- interstitial H near the interface of SiO2 on the polar faces of 4H-SiC, 7.0 Å into the 4H-SiC from interface 2, the C face, (000-1), of 4H-SiC against SiO2, bonded to 1 C + 1 Si at charge +1, bonded to 4 Si at charge -1: HSE (remark: one site in one model; a metastable level; this method missed its lab check) vertical 0-to--1 level measured from the valence band maximum of 4H-SiC 1.69 eV, E(q = -1, geometry of q = 0) − E(q = -1, relaxed geometry) 0.59 eV, vertical -1-to-0 level measured from the valence band maximum of 4H-SiC 0.55 eV, E(q = 0, geometry of q = -1) − E(q = 0, relaxed geometry) 0.55 eV, mass-weighted atomic displacement on charge capture or emission, ΔQ (0/-1) 1.0 amu^½ Å